{"compound": "bare RuAl(110)", "system": "Br atom (bonded to Ti, and to Ru of the surface; one of 4 alike) of intact adsorbed TiBr4, coverage 1.00 per nm²", "method": "r²SCAN+rVV10", "remark": "partly dissociated, with a bond stretched by over 18%; at best metastable, as a reacted form is lower", "bond distance R(Br–Ti) [Å]": 2.56, "Br(adsorbate)-Ru(surface) bond distance [Å]": 2.61, "height above the topmost non-hydrogen atom of the adsorbate-free surface [Å]": 2.7}
{"compound": "pristine TiN(100)", "system": "Br atom (bonded to Ti of the surface) of reacted HBr (split into Br (on Ti) and H (on Ti)), coverage 0.86 per nm²", "method": "r²SCAN+rVV10", "remark": "other products may be lower", "Br(adsorbate)-Ti(surface) bond distance [Å]": 2.52, "height above the topmost non-hydrogen atom of the adsorbate-free surface [Å]": 2.6}